DFT results

a mean-field microkinetic model on r2SCAN+rVV10//rev-vdW-DF2 (worse than guessing on published processes) run on thermal ALD of Rh on Rh(111) from Rh(acac)3, then (CH3)3CNH2, doses: 10 Pa for 2 s then 100 Pa for 10 s, with 5 s purges, acac: acetylacetonate (remark: this model missed its lab check; the model has no sink for the precursor's carbon, so any that stays limits growth; the slab's lower magnetic state isn't used; no growth of Rh, with solid C favoured; that may be false, as this functional puts deposition too far uphill) finished: net per-cycle Rh growth at 100 °C = 0.00 atoms/nm², net per-cycle Rh growth at 200 °C = 0.00 atoms/nm², net per-cycle Rh growth at 300 °C = 0.00 atoms/nm², net per-cycle Rh growth at 400 °C = 0.00 atoms/nm²